{"formula": "OH-terminated wz-CoO(0001), 5.7 bridge-bonded OH per nm², a model for cobalt's native oxide", "case": "reaction C3H9Si* + H2O → C3H10OSi + H* at a full inhibitor layer of (dimethylamino)trimethylsilane (bound by SiMe3(NMe2) + H* → SiC3H9* + C2H7N; 2.8 per nm²), 1.40 nm² periodic slab, gas held at 10 Pa", "xc": "transition-state theory on HSE06-D3(BJ)//r²SCAN+rVV10", "remark": "r2SCAN+rVV10 missed its lab check on layers' densities and losses; a higher saddle may lie on the way; a lower path may exist; includes a rearrangement of the surface; the saddle covers only part of the step; with estimated vibrations", "log10 of the net rate per site in s⁻¹ at 150 °C, for this reaction in the absence of competing ones": -11.1, "log10 of the net rate per site in s⁻¹ at 250 °C, for this reaction in the absence of competing ones": -9.0, "log10 of the net rate per site in s⁻¹ at 350 °C, for this reaction in the absence of competing ones": -7.5, "log10 of the net rate per site in s⁻¹ at 450 °C, for this reaction in the absence of competing ones": -6.4}
{"formula": "clean (110) facet of Mo", "case": "reaction ZnEt2 → C4H9Zn* + H* (by C-H scission; ZnEt2 = diethylzinc) at a full inhibitor layer of butanethiol (bound by BuSH → C4H9S* + ½ H2; 5.9 per nm²), less one molecule per cell,, 1.54 nm² supercell", "xc": "r²SCAN+rVV10", "remark": "other bonds change too", "Bader atomic charge of the Mo atom taking part in the reaction, at the transition state [e]": 0.29, "Bader atomic charge of the C atom taking part in the reaction, at the transition state [e]": -0.69, "Bader atomic charge of the H atom taking part in the reaction, at the transition state [e]": -0.11}
{"formula": "methylated a-SiO2 representing SiOCH, with surface densities of 2.8 nm⁻² for Si-CH3 and 1.4 nm⁻² for OH", "case": "(1,3-cyclohexadiene)(methylcyclopentadienyl)iridium adsorbed, 1.45 nm² supercell", "xc": "r²SCAN+rVV10", "remark": "one patch of a glass that a learned potential made; the slab may have a lower form", "Δμ per cell on adsorption (positive for positive end outward) [e Å]": 0.17, "ZPE correction to E_ads [eV]": 0.03, "entropy of adsorption in the harmonic approximation at 250 °C and 1 bar [J/(mol K)]": -189}
{"formula": "Cl-covered Cu(100) (θ = 0.5 ML, fourfold hollow, c(2×2))", "case": "reaction RuO4 → RuO3* + O*, 1.01 nm² supercell", "xc": "r²SCAN+rVV10", "remark": "this method missed its lab check on barriers; a higher saddle may lie on the way; other bonds change too; the saddle may be that of another motion", "activation barrier from the adsorbed state [eV]": 0.30, "transition-state energy relative to the separated reactants [eV]": -0.06}